crystal, system, functional, remark, "core-level Hf 4f7/2 binding energy (from the vacuum level of the adsorbate-free surface, calibrated to one measured line) [eV]"
"hydroxylated monoclinic HfO2(-111), with 2.3 terminal OH and 2.3 bridging OH per nm²", "Hf atom (in C2H7HfO3; bonded to 3 O, and to 2 O of the surface) of the adsorbed product of the step O-Hf(OMe)3* + H2O → O-Hf(OH)(OMe)2* + MeOH (earlier: Hf(OMe)4 monomer binds at O-H and loses OMe as MeOH), coverage 0.76 per nm²", PBEsol ΔSCF on r²SCAN+rVV10 geometries, "its lab check passed, but had no case like this; its calibration, in a metal, may not carry over; the product may have lower forms; less sure for a transition metal in a compound", 21.14
OH-terminated α-cristobalite SiO2(101) bearing 4.9 single Si–OH groups per square nanometer, "Hf atom (in a molecule with no bond to the surface; bonded to 4 N) of intact adsorbed Hf(NEtMe)4, adsorption density 0.61 nm⁻²", HSE06 ΔSCF on r²SCAN+rVV10 geometries, "its lab check passed, but had no case like this; its calibration, in a metal, may not carry over; at best metastable, as a reacted form is lower; less sure for a transition metal in a compound", 20.36